DFT results

monoclinic Sr3Ga2As4 [C2/c]; AMSET without the carriers' screening of phonons (r2SCAN's bands fitted to HSE06's, with spin-orbit coupling); fraction of hole scattering due to polar phonons in the pure crystal at 600 K 99 %; ratio of the maximum p-type power factor along the best axis to the worst-axis power factor at the same carrier concentration (AMSET, 600 K) 2.4; maximum p-type power factor along the best axis at 600 K from AMSET 6.4 μW/(cm K²); p-type conductivity at p = 10¹⁹ cm⁻³ and 600 K (AMSET) 45 S/cm; AMSET carrier mobility at a p-type doping level of 10¹⁹ cm⁻³ and T = 600 K 28 cm2/V·s
AlTe [P63/mmc]; AMSET without the carriers' screening of phonons (r2SCAN's bands fitted to HSE06's, with spin-orbit coupling); fraction of hole scattering due to polar phonons in the pure crystal at 600 K 79 %; ratio of the maximum p-type power factor along the best axis to the worst-axis power factor at the same carrier concentration (AMSET, 600 K) 3.1; maximum p-type power factor along the best axis at 600 K from AMSET 19.3 μW/(cm K²); p-type conductivity at p = 10¹⁹ cm⁻³ and 600 K (AMSET) 28 S/cm; AMSET carrier mobility at a p-type doping level of 10¹⁹ cm⁻³ and T = 600 K 17 cm2/V·s